Simulation summary

crystal	space group	system	functional	remark	result
TiH(CH₃)Cl₂* → Ti(CH₃)Cl₂* + H* on the Al-terminated Al₃Ti(110) surface	-	-	harmonic transition-state theory on RPBE//rev-vdW-DF2	-	log10 of the forward rate constant in s⁻¹ (200 °C) 6.3; log10 of the forward rate constant in s⁻¹ (300 °C) 7.6; log10 of the forward rate constant in s⁻¹ (400 °C) 8.6; log10 of the backward rate constant in s⁻¹ (300 °C, per site at unit coverages) 10.6
interface-adjacent O vacancy in the SiO₂/4H-SiC(112̄0) heterostructure	-	a-SiO₂ side, 1.7 Å from interface 2, site with 2 Si nearest neighbors	HSE06	one site in one model; a metastable level; the defect moves or rebonds away from this site; this method missed its lab check	transition level above valence band of 4H-SiC (+2/+1) 1.14 eV; transition level below conduction band of 4H-SiC (+2/+1) 1.99 eV; transition level above valence band of amorphous SiO2 (+2/+1) 3.29 eV; transition level below conduction band of amorphous SiO2 (+2/+1) 4.19 eV; transition level above valence band of 4H-SiC (+1/0) 1.04 eV; transition level below conduction band of 4H-SiC (+1/0) 2.09 eV
otherwise hydrogen-saturated 2×1 silicon (001) surface	-	band of the antisymmetric deformation of SiH3 bonded to Ge (mixed with the antisymmetric deformation of SiH3 bonded to Si; 2 modes per cell) at the reacting site after the step Si2H6(g) → SiH3* + SiH3* (at the two atoms of one dimer (bare Si and bare Ge)), 2.4 nm² per periodic cell	r²SCAN+rVV10	the product may have lower forms	harmonic wavenumber (intensity-weighted mean) 937 cm-1; harmonic wavenumber with D in place of H 672 cm-1
gas-phase reaction WCl5 + SiH(OSiH3)3 → WHCl4 + SiCl(OSiH3)3	-	second reactant: a molecular model of a hydride; surface modeled: silica	ωB97X-D3(BJ)	-	W-Cl distance (reacting bond in the first reactant) 2.30 Å; W-Cl Mayer bond order (reacting bond in the first reactant) 1.10; Hirshfeld charge on the W in the first reactant 0.51 e; Si-H distance (reacting bond in the second reactant) 1.47 Å; Si-H Mayer bond order (reacting bond in the second reactant) 0.97; Hirshfeld charge on the Si at the reaction site in the second reactant 0.56 e
uncharged aqueous species [Co(C₂H₆O₇P₂)(H₂O)₄]	-	octahedral, quartet, ligand bound by 2 phosphoryl O, protonated at alcohol O and phosphoryl O ×2; ligand, in any protonation state: 1-hydroxyethane-1,1-diphosphonate	B3LYP-D4/C-PCM with no outer waters	-	shortest bond length from Co to the ligand's phosphoryl O 2.094 Å; longest bond length from Co to the ligand's phosphoryl O 2.115 Å; shortest bond length from Co to water 2.126 Å; longest bond length from Co to water 2.148 Å
β-Si₃N₄(0001) with NH₂ and NH coverages of 6.0 and 6.0 nm⁻²	-	band of the bend of CH bonded to two C and Hf (mixed with the C-C stretch of CH bonded to two C and Hf; the highest in wavenumber of 5 such; 2 modes per cell) at the reacting site after the step N-H* + HfCp(NMe2)3 → N-Hf(C5H5)(NMe2)2* + HNMe2, 1.5 nm² per periodic cell	r²SCAN+rVV10	the product may have lower forms	share of the named motion in the band 49 %
single Pt atom on freestanding 1T-PtS₂ monolayer with two S vacancies at nearest sites on opposite faces	-	-	RPBE on r²SCAN+rVV10 geometries	not checked against measurements; the empty opening is metastable	barrier to pass through the sheet from where it lands 2.19 eV
amorphous In-Zn oxide (In:Zn = 5:1)	-	O atom (bonded to 2 In and 2 Zn at 1.98 to 2.34 Å), defect-free, quenched sample 1	r2SCAN	such values missed their lab check; a learned potential made the glass	quadrupole coupling C_Q of ¹⁷O 2.86 MHz; field-gradient asymmetry η 0.72
reaction Si(CH3)(N(C(CH3)(NCH(CH3)2))(CH(CH3)2))* → iPr-amd* + SiCH3* on Cu(111)	-	iPr-amd: N,N'-diisopropylacetamidinate	r²SCAN+rVV10//rev-vdW-DF2	not checked against measurements	reaction energy (each species adsorbed separately) 0.10 eV
cubic tantalum carbide	Fm3̄m	bound Cl–vacancy pair, with the vacancy on the Ta site,, Cl coordinated by 5 Ta and 9 C, host C displaced from the lattice sites	r²SCAN+rVV10 on rescaled r²SCAN geometries	not checked against measurements; the small cell strains the interstitial, raising its energy	binding energy of interstitial Cl to the vacancy (positive if they attract, without zero-point energy) 4.56 eV; binding energy of interstitial Cl to the vacancy (positive if they attract, with zero-point energy from r2SCAN) 4.57 eV
atomic N adsorbed on a free monolayer of h-BN	-	coverage 0.74 per nm²	r²SCAN+rVV10	-	shortest bond from adsorbate N to surface N 1.53 Å; shortest bond from adsorbate N to surface B 1.51 Å
adsorbed CCHCHCCCHO on Ir(211)	-	-	rev-vdW-DF2	-	shortest bond from adsorbate C to surface Ir 1.99 Å; shortest bond from adsorbate O to surface Ir 2.20 Å; longest C-C bond length within the adsorbate 1.47 Å; C-O bond length within the adsorbate 1.26 Å
low-density amorphous structure of InGaZnO₄ at 4.75 grams per cubic centimetre	-	Ga atom (neighbours O at 1.84, 1.85 and 1.86 Å; H at 1.59 Å; nearest metal Zn at 2.88 Å; 1.59 Å from the defect) at an O vacancy holding one H (charge -1; as H on metal; the missing O was bonded to 1 In and 2 Ga; nearest metals Ga at 1.6 Å, Ga at 1.8 Å, In at 2.3 Å, Zn at 3.2 Å and Zn at 3.2 Å)	r2SCAN	not checked against measurements; a learned potential made the glass; metals trap two of the electrons, and in HSE06 such forms are almost never as stable as charge +1; without the cell's charged background, about 0.2 eV higher per unit of positive charge; with the core hole its sign may differ	initial-state Ga 1s binding-energy shift (relative to its element's mean in the defect-free film) -0.03 eV; initial-state Ga 1s binding-energy shift (relative to the same atom without the defect) -0.09 eV
bond scission in CH₃OH* to give CH₃* and OH* on NiSi(010) with a mixed Ni–Si termination (axis convention b < a < c)	-	-	RPBE//rev-vdW-DF2	-	activation barrier from the adsorbed reactant 1.02 eV; energy of the transition state relative to the gas-phase reactant 0.80 eV
gas-phase dissociation Ga(OiPr) → Ga + OiPr	-	-	B2GP-PLYP-D3(BJ)//ωB97X-D3(BJ)	not checked against measurements	bond dissociation energy at 0 K 4.25 eV
N2O adsorbed on bare Pt(111)	-	coverage 0.94 per nm², intact	r²SCAN+rVV10	at best metastable, as a reacted form is lower in r2SCAN+rVV10	shortest nonbonded distance from adsorbate N to surface Pt 2.85 Å; largest change in N-N bond length on adsorption 0.003 Å; largest change in N-O bond length on adsorption -0.001 Å
cation-codoped polar orthorhombic ZrO₂ containing La (6.25% of cation sites) and Ta (6.25% of cation sites)	-	zero stress, one Zr₂₈La₂Ta₂O₆₄ special quasirandom structure (SQS)	PBEsol	-	mean static permittivity (at fixed strain) 28.3; static permittivity along the long axis a (at fixed strain) 24.0; static permittivity along b (at fixed strain) 31.2; static permittivity along the polar axis c (at fixed strain) 29.6
clean (100)-oriented TiN surface	-	reaction C4H12NSi* + H2 → C4H13NSi + H* at a full inhibitor layer of bis(dimethylamino)dimethylsilane (bound by SiMe2(NMe2)2 → SiC4H12N* + C2H6N*; 1.1 per nm²), in-plane cell area 1.78 nm²	r²SCAN+rVV10	its electronic state is in doubt; other bonds change too	Bader charge of the reacting Ti atom at the transition state 1.90 e; Bader charge of the reacting Si atom at the transition state 2.94 e
gaseous Zn(dmae)2	-	name: bis(2-dimethylaminoethoxo)zinc	ωB97X-D3(BJ)	-	Zn-O distance (center to ligand) 1.883 Å; Zn-N distance (center to ligand) 2.158 Å; N-Zn-N angle 123 degrees; smallest N-Zn-O angle 87 degrees; largest N-Zn-O angle 106 degrees; O-Zn-O angle 152 degrees
gas-phase ion-pair formation e⁻ + GeMeI2 → GeI2⁻ + CH3⁺ + e⁻	-	-	ωB97M-V//ωB97X-D3(BJ)	not checked against measurements	thermochemical threshold energy at 0 K 9.25 eV
zinc-blende Si₀.₅Ge₀.₅	-	Nb_Si, ordered alloy, total magnetic moment 1 μB for q = 0 and 2 μB for q = -1	DD-r²SCAN	such values missed their lab check	emission width at 0 K (electron capture at charge 0) 0.06 eV; emission width at 0 K (hole capture at charge -1) 0.06 eV
bare W(110)	-	ordered monolayer of the phosphonic acid C10H6F17O3P (R-PO(OH)2 → RPO3* + H2, R = 1H,1H,2H,2H-perfluorodecyl), 2.83 molecules per nm², 1 per cell	optB88-vdW on rev-vdW-DF2 geometries	not checked against measurements	reaction energy per molecule (from the uncoated surface and the gas, negative if favourable) -4.50 eV
monoclinic ordered Hf₀.₅Zr₀.₅O₂	Pc	V_Hf–V_O pair, polar orthorhombic phase, Hf and Zr in alternate (001) planes, charge -1, spin 1/2, on the O site with 2 Hf and 1 Zr at a mean 2.11 Å, about C1 symmetry, nucleus: Zr with 7 O at 2.10 to 2.25 Å, 2.1 Å from the atom with the most spin	PBEsol on HSE06 geometries	this charge is never the stable one	quadrupole coupling eQVzz/h of ⁹¹Zr -29.1 MHz; net spin on the atom (in its Voronoi cell) -0.004 electrons
pre-reaction complex of the gas-phase silylation ScCl₃ + SiH₄ → Sc(SiH₃)Cl₂ + HCl	-	total electron spin 0	PW6B95-D3(BJ)//ωB97X-D3(BJ)	not checked against measurements	enthalpy at 298 K relative to the separated reactants -40.4 kJ/mol